First-principles data

The reaction O-SiH3* + H2O2 → O-SiH2(OOH)* + H2 (co-reactant's ligand exchange; following O-H* + SiH3(NiPr2) → O-SiH3* + HNiPr2; the grafted Si is bonded to one O of the surface) on α-cristobalite SiO2(101) with 4.9 single silanols per nm² (1.63 nm² cell) was studied in transition-state theory on RPBE//r2SCAN+rVV10 (remark: r2SCAN+rVV10 missed its lab check on barriers; a lower path may exist), where its log10 of the rate of crossing the barrier in s⁻¹ (from the gas at 1 Torr, per free site, 100 °C) equals -14.6, its log10 of the rate of crossing the barrier in s⁻¹ (from the gas at 1 Torr, per free site, 200 °C) equals -11.6, its log10 of the rate of crossing the barrier in s⁻¹ (from the gas at 1 Torr, per free site, 300 °C) equals -9.7, its log10 of the rate of crossing the barrier in s⁻¹ (from the gas at 1 Torr, per free site, 400 °C) equals -8.3, its log10 of the rate constant of crossing the barrier in s⁻¹ (from the adsorbed state, 100 °C) equals -6.8 and its log10 of the rate constant of crossing the barrier in s⁻¹ (from the adsorbed state, 200 °C) equals -3.1.
Within transition-state theory on RPBE//r2SCAN+rVV10, the reaction C2H4(g) → C2H4* (addition to dangling bonds; one C atom bonds to each site) at neighbouring atoms of two dimers in one row (bare Si and bare Si) on 2×1-reconstructed clean Si(001) (slab model with a 2.36 nm² lateral cell) (remark: r2SCAN+rVV10 missed its lab check on barriers; a state with two lone dangling bonds may have a lower, spin-polarized form) is found to have a log10 of the rate of crossing the barrier in s⁻¹ (from the gas at 1 Torr, per free site, 600 °C) of 1.8, a log10 of the rate of crossing the barrier in s⁻¹ (from the gas at 1 Torr, per free site, 800 °C) of 1.9 and a log10 of the rate of crossing the barrier in s⁻¹ (from the gas at 1 Torr, per free site, 1000 °C) of 2.0.
The reaction GeCl2(g) + H* → GeHCl2* (insertion in a surface bond) at a surface Ge atom next to Si on 2×1-reconstructed silicon (001) surface passivated with hydrogen (simulation box cross-sectional area: 2.36 nm2) was studied in transition-state theory on HSE06-D3(BJ)//r2SCAN+rVV10 with a ωB97M-V cluster correction (remark: not checked against measurements), where its log10 of the rate of crossing the barrier in s⁻¹ (from the gas at 1 Torr, per free site, 400 °C) equals -4.7, its log10 of the rate of crossing the barrier in s⁻¹ (from the gas at 1 Torr, per free site, 600 °C) equals -3.3, its log10 of the rate of crossing the barrier in s⁻¹ (from the gas at 1 Torr, per free site, 800 °C) equals -2.4, its log10 of the rate of crossing the barrier in s⁻¹ (from the gas at 1 Torr, per free site, 1000 °C) equals -1.7, its log10 of the rate constant of crossing the barrier in s⁻¹ (from the adsorbed state, 400 °C) equals 2.6 and its log10 of the rate constant of crossing the barrier in s⁻¹ (from the adsorbed state, 600 °C) equals 4.8.
The etch step (*Ge)3GeH + NH3(g) → (*Ge)2GeH(NH2) + *GeH (NH3 breaking the Ge-Ge back bond) on (111)-oriented germanium in which every top surface atom carries one H atom (simulation box with 1.25 nm² in-plane area) was studied in transition-state theory on rev-vdW-DF2//r2SCAN+rVV10 (remark: r2SCAN+rVV10 missed its lab check on barriers), where its log10 of the rate of crossing the barrier in s⁻¹ (from the gas at 1 Torr, per free site, 25 °C) equals -28.2, its log10 of the rate of crossing the barrier in s⁻¹ (from the gas at 1 Torr, per free site, 250 °C) equals -15.0, its log10 of the rate of crossing the barrier in s⁻¹ (from the gas at 1 Torr, per free site, 600 °C) equals -7.8 and its log10 of the rate constant of crossing the barrier in s⁻¹ (from the adsorbed state, 25 °C) equals -21.8.